DFT results

crystal  case  method  remark  result
amorphous InGaO_x (In/Ga = 2/1)  O atom (neighbours In at 2.08 Å (which has 5 O), In at 2.13 Å (6 O), In at 2.27 Å (6 O), In at 2.47 Å (7 O)), quenched, defect-free, sample ID 8, 1 eV broadening applied, energy calibrant: measured ZnO peak  r2SCAN with half a core hole  not checked against measurements; a learned potential made the glass  oxygen K-edge photoabsorption cross section at peak 1 of 5 1.20 Mb; oxygen K-edge photoabsorption cross section at peak 2 of 5 0.86 Mb; O K-edge absorption cross section at the 3rd of 5 peaks 0.84 Mb; photoabsorption cross-section σ at O K-edge peak 4 of 5 0.41 Mb; photoabsorption cross-section σ at O K-edge peak 5 of 5 0.43 Mb
amorphous In-Ga-Zn oxide (In:Ga:Zn = 1:1:2)  O atom (neighbours In at 2.09 Å (which has 5 O), In at 2.11 Å (6 O), In at 2.18 Å (5 O)), defect-free, quenched sample 7, rearranged to a lower form, 1 eV broadening, energy scale calibrated to ZnO's measured peak  LAK with a full core hole on r2SCAN geometries  not checked against measurements; a learned potential made the glass  oxygen K-edge photoabsorption cross section at peak 1 of 4 1.11 Mb; oxygen K-edge photoabsorption cross section at peak 2 of 4 0.75 Mb; O K-edge absorption cross section at the 3rd of 4 peaks 0.52 Mb; photoabsorption cross-section σ at O K-edge peak 4 of 4 0.53 Mb
amorphous InGaO_x (In/Ga = 1/1)  O atom (of a hydroxyl; neighbours In at 2.18 Å (which has 5 O), In at 2.18 Å (6 O), In at 2.39 Å (6 O); H at 0.976 Å; 0.98 Å from the defect) at interstitial H (charge +1; as a hydroxyl; nearest metals In at 2.5 Å, In at 2.6 Å, In at 2.7 Å, Ga at 2.8 Å and Ga at 2.8 Å), 1 eV smearing, energy calibration from the experimental ZnO peak position  LAK with a full core hole on r2SCAN geometries  not checked against measurements; a learned potential made the glass; includes a lasting rearrangement of the glass  oxygen K-edge photoabsorption cross section at peak 1 of 2 1.37 Mb; oxygen K-edge photoabsorption cross section at peak 2 of 2 0.96 Mb
amorphous Ga-Zn oxide (Ga:Zn = 1:2)  O atom (neighbours Ga at 1.83 Å (which has 4 O), Ga at 1.87 Å (4 O), Zn at 2.03 Å (4 O)), defect-free, quenched sample 6, 1 eV broadening, energy scale calibrated to ZnO's measured peak  r2SCAN with a full core hole  not checked against measurements; a learned potential made the glass  oxygen K-edge photoabsorption cross section at peak 1 of 3 1.35 Mb; oxygen K-edge photoabsorption cross section at peak 2 of 3 0.62 Mb; O K-edge absorption cross section at the 3rd of 3 peaks 0.42 Mb
amorphous In-Ga-Zn oxide (In:Ga:Zn = 10:1:1)  O atom (neighbours In at 2.07 Å (which has 4 O), In at 2.14 Å (5 O), In at 2.17 Å (5 O); 2.42 Å from the defect) at an O vacancy (charge 0; the missing O was bonded to 4 In; nearest metals In at 1.8 Å, In at 2.0 Å, In at 2.4 Å, In at 2.7 Å and In at 3.9 Å), 1 eV broadening, energy scale calibrated to ZnO's measured peak  LAK with a full core hole on r2SCAN geometries  not checked against measurements; a learned potential made the glass  oxygen K-edge photoabsorption cross section at peak 1 of 4 0.91 Mb; oxygen K-edge photoabsorption cross section at peak 2 of 4 0.59 Mb; O K-edge absorption cross section at the 3rd of 4 peaks 0.59 Mb; photoabsorption cross-section σ at O K-edge peak 4 of 4 0.59 Mb
amorphous InZnO_x (In/Zn = 1/2)  O atom (neighbours Zn at 1.98 Å (which has 4 O), In at 2.18 Å (5 O), In at 2.23 Å (6 O), Zn at 2.24 Å (3 O); 3.2 Å from the defect) at an O vacancy (charge 0; the missing O was bonded to 3 Zn; nearest metals Zn at 1.5 Å, Zn at 1.7 Å, Zn at 1.7 Å, Zn at 2.9 Å and Zn at 3.2 Å), 1 eV smearing, energy calibration from the experimental ZnO peak position  r2SCAN with half a core hole  not checked against measurements; a learned potential made the glass  oxygen K-edge photoabsorption cross section at peak 1 of 2 1.17 Mb; oxygen K-edge photoabsorption cross section at peak 2 of 2 0.47 Mb
amorphous InZnO_x (In/Zn = 2/1)  O atom (of a hydroxyl; neighbours Zn at 1.99 Å (which has 4 O), In at 2.15 Å (5 O), Zn at 2.32 Å (5 O); H at 0.987 Å; 0.99 Å from the defect) at interstitial H (charge +1; as a hydroxyl; nearest metals Zn at 2.3 Å, Zn at 2.4 Å, In at 2.7 Å, Zn at 2.9 Å and In at 2.9 Å), 1 eV smearing, energy calibration from the experimental ZnO peak position  r2SCAN with a full core hole  not checked against measurements; a learned potential made the glass  oxygen K-edge photoabsorption cross section at peak 1 of 2 1.20 Mb; oxygen K-edge photoabsorption cross section at peak 2 of 2 0.98 Mb
a-In–Ga–Zn–O with cation ratio In:Ga:Zn = 1:3:6  O atom (neighbours Ga at 1.85 Å (which has 4 O), Zn at 1.97 Å (3 O), Zn at 2.04 Å (5 O), Zn at 2.21 Å (4 O); 2.92 Å from the defect) at an O vacancy (charge 0; the missing O was bonded to 1 Ga and 3 Zn; nearest metals Ga at 1.6 Å, Zn at 1.6 Å, Zn at 2.1 Å, Zn at 2.4 Å and Ga at 3.4 Å), 1 eV smearing, energy calibration from the experimental ZnO peak position  r2SCAN with a full core hole  not checked against measurements; a learned potential made the glass  oxygen K-edge photoabsorption cross section at peak 1 of 4 0.92 Mb; oxygen K-edge photoabsorption cross section at peak 2 of 4 0.81 Mb; O K-edge absorption cross section at the 3rd of 4 peaks 0.56 Mb; photoabsorption cross-section σ at O K-edge peak 4 of 4 0.44 Mb
amorphous InZnO_x (In/Zn = 5/1)  O atom (neighbours Zn at 2.02 Å (which has 4 O), In at 2.09 Å (6 O), In at 2.21 Å (6 O), In at 2.29 Å (6 O)), quenched, defect-free, sample ID 6, 1 eV broadening applied, energy calibrant: measured ZnO peak  r2SCAN with half a core hole  not checked against measurements; a learned potential made the glass  oxygen K-edge photoabsorption cross section at peak 1 of 2 1.09 Mb; oxygen K-edge photoabsorption cross section at peak 2 of 2 1.07 Mb
amorphous In-Ga-Zn oxide (In:Ga:Zn = 4:1:1)  O atom (neighbours Ga at 1.85 Å (which has 4 O), In at 2.02 Å (5 O), In at 2.09 Å (5 O)), defect-free, quenched sample 6, rearranged to a lower form, 1 eV broadening, energy scale calibrated to ZnO's measured peak  r2SCAN with half a core hole  not checked against measurements; a learned potential made the glass  oxygen K-edge photoabsorption cross section at peak 1 of 4 0.75 Mb; oxygen K-edge photoabsorption cross section at peak 2 of 4 1.08 Mb; O K-edge absorption cross section at the 3rd of 4 peaks 1.07 Mb; photoabsorption cross-section σ at O K-edge peak 4 of 4 0.37 Mb
amorphous Ga-Zn oxide (Ga:Zn = 1:1)  O atom (neighbours Ga at 1.93 Å (which has 5 O), Zn at 2.00 Å (5 O), Zn at 2.01 Å (4 O), Zn at 2.06 Å (4 O)), defect-free, quenched sample 2, 1 eV broadening, energy scale calibrated to ZnO's measured peak  r2SCAN with half a core hole  not checked against measurements; a learned potential made the glass  oxygen K-edge photoabsorption cross section at peak 1 of 2 1.29 Mb; oxygen K-edge photoabsorption cross section at peak 2 of 2 0.63 Mb
a-In–Ga–Zn–O with cation ratio In:Ga:Zn = 4:2:3  O atom (neighbours Ga at 1.97 Å (which has 5 O), Zn at 2.06 Å (5 O), In at 2.17 Å (6 O), In at 2.20 Å (5 O)), quenched, defect-free, sample ID 6, 1 eV broadening applied, energy calibrant: measured ZnO peak  r2SCAN with a full core hole  not checked against measurements; a learned potential made the glass  oxygen K-edge photoabsorption cross section at peak 1 of 3 1.07 Mb; oxygen K-edge photoabsorption cross section at peak 2 of 3 0.76 Mb; O K-edge absorption cross section at the 3rd of 3 peaks 0.78 Mb
amorphous InZnO_x (In/Zn = 1/3)  mean spectrum of 8 random O atoms, quenched, defect-free, sample ID 6, 1 eV broadening applied, energy calibrant: measured ZnO peak  r2SCAN with half a core hole  not checked against measurements; a learned potential made the glass  oxygen K-edge photoabsorption cross section at peak 1 of 2 0.97 Mb; oxygen K-edge photoabsorption cross section at peak 2 of 2 1.04 Mb
amorphous In-Ga-Zn oxide (In:Ga:Zn = 3:2:1)  O atom (neighbours Ga at 1.90 Å (which has 4 O), Ga at 1.95 Å (5 O), In at 2.07 Å (6 O)), defect-free, quenched sample 3, 1 eV broadening, energy scale calibrated to ZnO's measured peak  LAK with a full core hole on r2SCAN geometries  not checked against measurements; a learned potential made the glass  oxygen K-edge photoabsorption cross section at peak 1 of 3 0.88 Mb; oxygen K-edge photoabsorption cross section at peak 2 of 3 0.89 Mb; O K-edge absorption cross section at the 3rd of 3 peaks 0.52 Mb
amorphous In-Ga oxide (In:Ga = 1:2)  O atom (of a hydroxyl; neighbours In at 2.22 Å (which has 6 O), In at 2.24 Å (7 O), In at 2.35 Å (6 O); H at 0.984 Å; 0.98 Å from the defect) at interstitial H (charge +1; as a hydroxyl; nearest metals Ga at 2.4 Å, In at 2.6 Å, In at 2.7 Å, In at 2.9 Å and Ga at 3.1 Å), 1 eV broadening, energy scale calibrated to ZnO's measured peak  r2SCAN with a full core hole  not checked against measurements; a learned potential made the glass  oxygen K-edge photoabsorption cross section at peak 1 of 4 0.68 Mb; oxygen K-edge photoabsorption cross section at peak 2 of 4 1.17 Mb; O K-edge absorption cross section at the 3rd of 4 peaks 1.24 Mb; photoabsorption cross-section σ at O K-edge peak 4 of 4 0.45 Mb
InGaZnO₄ (amorphous, quench rate = 270 K/ps)  O atom (neighbours Zn at 1.94 Å (which has 4 O), Ga at 1.95 Å (5 O), In at 2.15 Å (6 O), In at 2.24 Å (6 O)), quenched, defect-free, sample ID 3, 1 eV broadening applied, energy calibrant: measured ZnO peak  r2SCAN with a full core hole  not checked against measurements; a learned potential made the glass  oxygen K-edge photoabsorption cross section at peak 1 of 4 0.95 Mb; oxygen K-edge photoabsorption cross section at peak 2 of 4 0.90 Mb; O K-edge absorption cross section at the 3rd of 4 peaks 0.72 Mb; photoabsorption cross-section σ at O K-edge peak 4 of 4 0.49 Mb
amorphous InGaO_x (In/Ga = 3/1)  O atom (neighbours Ga at 1.90 Å (which has 4 O), In at 2.08 Å (7 O), In at 2.16 Å (6 O), In at 2.39 Å (6 O)), quenched, defect-free, sample ID 8, 1 eV broadening applied, energy calibrant: measured ZnO peak  LAK with a full core hole on r2SCAN geometries  not checked against measurements; a learned potential made the glass  oxygen K-edge photoabsorption cross section at peak 1 of 2 1.26 Mb; oxygen K-edge photoabsorption cross section at peak 2 of 2 0.83 Mb
a-In–Ga–Zn–O with cation ratio In:Ga:Zn = 5:1:6  O atom (neighbours Zn at 1.96 Å (which has 4 O), Zn at 1.98 Å (4 O), Zn at 2.01 Å (5 O), In at 2.13 Å (5 O)), quenched, defect-free, sample ID 6, 1 eV broadening applied, energy calibrant: measured ZnO peak  r2SCAN with half a core hole  not checked against measurements; a learned potential made the glass  oxygen K-edge photoabsorption cross section at peak 1 of 3 1.06 Mb; oxygen K-edge photoabsorption cross section at peak 2 of 3 1.21 Mb; O K-edge absorption cross section at the 3rd of 3 peaks 0.47 Mb
a-In–Ga–Zn–O with cation ratio In:Ga:Zn = 1:3:2  O atom (neighbours Zn at 1.94 Å (which has 4 O), Zn at 2.01 Å (4 O), Zn at 2.06 Å (4 O), In at 2.17 Å (6 O)), quenched, defect-free, sample ID 8, 1 eV broadening applied, energy calibrant: measured ZnO peak  LAK with a full core hole on r2SCAN geometries  not checked against measurements; a learned potential made the glass  oxygen K-edge photoabsorption cross section at peak 1 of 2 1.09 Mb; oxygen K-edge photoabsorption cross section at peak 2 of 2 0.90 Mb
amorphous InZnO_x (In/Zn = 1/1)  O atom (neighbours Zn at 1.95 Å (which has 4 O), Zn at 1.98 Å (4 O), In at 2.17 Å (5 O), In at 2.21 Å (6 O)), quenched, defect-free, sample ID 7, 1 eV broadening applied, energy calibrant: measured ZnO peak  LAK with a full core hole on r2SCAN geometries  not checked against measurements; a learned potential made the glass  oxygen K-edge photoabsorption cross section at peak 1 of 2 0.90 Mb; oxygen K-edge photoabsorption cross section at peak 2 of 2 0.98 Mb
amorphous GaZnO_x (Ga/Zn = 1/5)  O atom (neighbours Zn at 1.83 Å (which has 4 O), Zn at 1.86 Å (4 O), Zn at 1.91 Å (4 O); 2.74 Å from the defect) at an O vacancy (charge +2; the missing O was bonded to 1 Ga and 2 Zn; nearest metals Ga at 2.4 Å, Zn at 2.7 Å, Zn at 2.7 Å, Zn at 2.7 Å and Zn at 2.8 Å), 1 eV smearing, energy calibration from the experimental ZnO peak position  r2SCAN with half a core hole  not checked against measurements; a learned potential made the glass  oxygen K-edge photoabsorption cross section at peak 1 of 3 1.23 Mb; oxygen K-edge photoabsorption cross section at peak 2 of 3 0.50 Mb; O K-edge absorption cross section at the 3rd of 3 peaks 0.54 Mb
amorphous GaZnO_x (Ga/Zn = 5/1)  O atom (neighbours Ga at 1.84 Å (which has 4 O), Ga at 1.92 Å (5 O), Ga at 1.97 Å (5 O)), quenched sample #3, defects: none, rearranged to lower energy, broadening: 1 eV, energy calibration: measured ZnO peak  LAK with a full core hole on r2SCAN geometries  not checked against measurements; a learned potential made the glass  peak photoabsorption cross section in the single-peaked O K-edge spectrum 1.32 Mb
amorphous InGaO_x (In/Ga = 1/5)  O atom (neighbours Ga at 1.87 Å (which has 5 O), Ga at 1.97 Å (4 O), In at 2.03 Å (6 O); 3.56 Å from the defect) at an O vacancy (charge 0; the missing O was bonded to 4 Ga; nearest metals Ga at 1.9 Å, Ga at 1.9 Å, Ga at 2.4 Å, Ga at 2.8 Å and Ga at 3.1 Å), 1 eV smearing, energy calibration from the experimental ZnO peak position  r2SCAN with half a core hole  not checked against measurements; a learned potential made the glass; includes a lasting rearrangement of the glass  oxygen K-edge photoabsorption cross section at peak 1 of 4 0.79 Mb; oxygen K-edge photoabsorption cross section at peak 2 of 4 1.14 Mb; O K-edge absorption cross section at the 3rd of 4 peaks 0.74 Mb; photoabsorption cross-section σ at O K-edge peak 4 of 4 0.49 Mb
amorphous InZnO_x (In/Zn = 1/5)  O atom (neighbours Zn at 1.99 Å (which has 4 O), Zn at 2.00 Å (4 O), Zn at 2.07 Å (4 O), In at 2.33 Å (6 O), In at 2.34 Å (6 O)), quenched, defect-free, sample ID 5, 1 eV broadening applied, energy calibrant: measured ZnO peak  r2SCAN with a full core hole  not checked against measurements; a learned potential made the glass  oxygen K-edge photoabsorption cross section at peak 1 of 4 1.00 Mb; oxygen K-edge photoabsorption cross section at peak 2 of 4 0.92 Mb; O K-edge absorption cross section at the 3rd of 4 peaks 1.12 Mb; photoabsorption cross-section σ at O K-edge peak 4 of 4 0.32 Mb
a-In–Ga–Zn–O with cation ratio In:Ga:Zn = 2:1:2  O atom (neighbours Ga at 1.82 Å (which has 4 O), Zn at 2.00 Å (4 O), In at 2.16 Å (5 O), In at 2.40 Å (6 O)), quenched, defect-free, sample ID 7, 1 eV broadening applied, energy calibrant: measured ZnO peak  LAK with a full core hole on r2SCAN geometries  not checked against measurements; a learned potential made the glass  oxygen K-edge photoabsorption cross section at peak 1 of 3 0.85 Mb; oxygen K-edge photoabsorption cross section at peak 2 of 3 0.80 Mb; O K-edge absorption cross section at the 3rd of 3 peaks 0.80 Mb
a-In–Ga–Zn–O with cation ratio In:Ga:Zn = 2:1:1  O atom (neighbours Zn at 2.05 Å (which has 4 O), In at 2.15 Å (6 O), In at 2.17 Å (6 O), In at 2.20 Å (3 O); 3.39 Å from the defect) at an O vacancy (charge 0; the missing O was bonded to 1 In and 2 Ga; nearest metals In at 1.5 Å, Ga at 1.7 Å, Ga at 2.8 Å, Zn at 3.2 Å and Zn at 3.3 Å), 1 eV smearing, energy calibration from the experimental ZnO peak position  r2SCAN with a full core hole  not checked against measurements; a learned potential made the glass  oxygen K-edge photoabsorption cross section at peak 1 of 4 0.91 Mb; oxygen K-edge photoabsorption cross section at peak 2 of 4 0.87 Mb; O K-edge absorption cross section at the 3rd of 4 peaks 0.57 Mb; photoabsorption cross-section σ at O K-edge peak 4 of 4 0.33 Mb
a-In–Ga–Zn–O with cation ratio In:Ga:Zn = 3:1:2  O atom (neighbours Zn at 1.93 Å (which has 5 O), In at 2.12 Å (5 O), In at 2.14 Å (6 O), In at 2.36 Å (6 O)), quenched, defect-free, sample ID 7, 1 eV broadening applied, energy calibrant: measured ZnO peak  LAK with a full core hole on r2SCAN geometries  not checked against measurements; a learned potential made the glass  oxygen K-edge photoabsorption cross section at peak 1 of 3 0.99 Mb; oxygen K-edge photoabsorption cross section at peak 2 of 3 0.66 Mb; O K-edge absorption cross section at the 3rd of 3 peaks 0.81 Mb
amorphous In-Ga-Zn oxide (In:Ga:Zn = 1:4:1)  O atom (neighbours Ga at 1.86 Å (which has 5 O), Ga at 1.86 Å (3 O); 3.15 Å from the defect) at an O vacancy (charge 0; the missing O was bonded to 3 Ga; nearest metals Ga at 1.5 Å, Ga at 1.7 Å, Ga at 2.5 Å, Ga at 3.3 Å and Ga at 3.5 Å), 1 eV broadening, energy scale calibrated to ZnO's measured peak  LAK with a full core hole on r2SCAN geometries  not checked against measurements; a learned potential made the glass  oxygen K-edge photoabsorption cross section at peak 1 of 5 1.16 Mb; oxygen K-edge photoabsorption cross section at peak 2 of 5 0.77 Mb; O K-edge absorption cross section at the 3rd of 5 peaks 0.57 Mb; photoabsorption cross-section σ at O K-edge peak 4 of 5 0.42 Mb; photoabsorption cross-section σ at O K-edge peak 5 of 5 0.39 Mb
amorphous In-Ga-Zn oxide (In:Ga:Zn = 5:1:3)  O atom (of a hydroxyl; neighbours In at 2.21 Å (which has 6 O), In at 2.24 Å (5 O), In at 2.37 Å (6 O); H at 0.992 Å; 0.99 Å from the defect) at interstitial H (charge +1; as a hydroxyl; nearest metals Ga at 2.5 Å, In at 2.6 Å, In at 2.6 Å, In at 2.9 Å and In at 3.1 Å), 1 eV broadening, energy scale calibrated to ZnO's measured peak  LAK with a full core hole on r2SCAN geometries  not checked against measurements; a learned potential made the glass  oxygen K-edge photoabsorption cross section at peak 1 of 3 1.00 Mb; oxygen K-edge photoabsorption cross section at peak 2 of 3 1.05 Mb; O K-edge absorption cross section at the 3rd of 3 peaks 0.41 Mb
amorphous In-Ga-Zn oxide (In:Ga:Zn = 1:2:1)  O atom (of a hydroxyl; neighbours Ga at 1.89 Å (which has 5 O), Ga at 2.05 Å (5 O); H at 1.001 Å; 1.0 Å from the defect) at interstitial H (charge +1; as a hydroxyl; nearest metals Ga at 2.4 Å, Ga at 2.4 Å, Zn at 2.6 Å, Zn at 2.7 Å and In at 2.8 Å), 1 eV broadening, energy scale calibrated to ZnO's measured peak  r2SCAN with half a core hole  not checked against measurements; a learned potential made the glass  oxygen K-edge photoabsorption cross section at peak 1 of 2 0.85 Mb; oxygen K-edge photoabsorption cross section at peak 2 of 2 1.71 Mb
amorphous Ga-Zn oxide (Ga:Zn = 2:1)  O atom (of a hydroxyl; neighbours Ga at 1.84 Å (which has 4 O), Zn at 1.89 Å (4 O); H at 0.987 Å; 0.99 Å from the defect) at interstitial H (charge +1; as a hydroxyl; nearest metals Zn at 2.4 Å, Ga at 2.5 Å, Ga at 2.8 Å, Ga at 2.8 Å and Ga at 2.9 Å), 1 eV broadening, energy scale calibrated to ZnO's measured peak  r2SCAN with a full core hole  not checked against measurements; a learned potential made the glass; includes a lasting rearrangement of the glass  oxygen K-edge photoabsorption cross section at peak 1 of 2 1.30 Mb; oxygen K-edge photoabsorption cross section at peak 2 of 2 1.45 Mb
a-In–Ga–Zn–O with cation ratio In:Ga:Zn = 3:1:1  O atom (neighbours Ga at 1.91 Å (which has 5 O), In at 2.07 Å (5 O), In at 2.15 Å (6 O)), quenched, defect-free, sample ID 5, 1 eV broadening applied, energy calibrant: measured ZnO peak  r2SCAN with a full core hole  not checked against measurements; a learned potential made the glass  oxygen K-edge photoabsorption cross section at peak 1 of 5 0.83 Mb; oxygen K-edge photoabsorption cross section at peak 2 of 5 0.76 Mb; O K-edge absorption cross section at the 3rd of 5 peaks 0.82 Mb; photoabsorption cross-section σ at O K-edge peak 4 of 5 0.64 Mb; photoabsorption cross-section σ at O K-edge peak 5 of 5 0.44 Mb